DFT results

DFT-r2SCAN run on SnAl2Ru3 in P4/mmm, #123 finished: elastic constant (C11) = 344 GPa, elastic constant (C12) = 152 GPa, elastic constant (C13) = 146 GPa, elastic constant (C33) = 364 GPa, elastic constant (C44) = 119 GPa, elastic constant (C66) = 119 GPa
DFT-r2SCAN run on CuPd2Sc3 in P-3m1, #164 finished: nearest neighbours (Sc–Cu) = 2.81 Å, nearest neighbours (Sc–Pd) = 2.82 Å
DFT-r2SCAN run on BiSn3Rh4La2 in P-4m2, #115 finished: formation energy = -0.75 eV/atom
DFT-r2SCAN run on Au5Pd2Li in I4/mmm, #139 finished: resistivity times mean free path along worst axis = 13.3 ×10⁻¹⁶ Ω m²
DFT-r2SCAN run on ZnPdSr in P-6m2, #187 finished: mean Bader basin volume (Sr) = 20.0 Å³, mean Bader basin volume (Pd) = 30.0 Å³, mean Bader basin volume (Zn) = 22.0 Å³
DFT-r2SCAN run on SnCuPtRh in F-43m, #216 finished: interband ε2 (3 eV) = 9.3, interband ε2 (5 eV) = 6.8
DFT-r2SCAN run on Na5HF4 in R-3m, #166 finished: hole mass (in the ab plane) = 1.3 m_e
DFT-r2SCAN run on Hg2La in P6/mmm, #191 finished: reflectance (450 nm) = 44 %, reflectance (550 nm) = 59 %, reflectance (633 nm) = 67 %, reflectance (650 nm) = 67 %
r2SCAN+rVV10 run on Ba5Sb2P in C2/c, #15 finished: elastic constant (C11) = 39.4 GPa, elastic constant (C12) = 20.5 GPa, elastic constant (C13) = 16.3 GPa, elastic constant (C22) = 34.7 GPa, elastic constant (C23) = 21.7 GPa, elastic constant (C33) = 56.3 GPa
DFT-r2SCAN run on AgCu4Pd15 in P4/mmm, #123 finished: nearest neighbours (Pd–Cu) = 2.70 Å, nearest neighbours (Pd–Pd) = 2.70 Å, nearest neighbours (Pd–Ag) = 2.74 Å
DFT-r2SCAN run on BaMgZnGa in R3m finished: permittivity at 633 nm (ε1) = -6.9, permittivity at 633 nm (ε2) = 15
DFT-r2SCAN run on Sr2IrCuC in P4/mmm (remark: metallic, and in good metals electrons carry most of the heat) finished: bulk over shear modulus = 1.97, longitudinal sound speed = 4.27 km/s, transverse sound speed = 2.35 km/s, mean sound speed = 2.62 km/s, Debye temperature = 275 K, minimum lattice thermal conductivity = 0.62 W/(m K)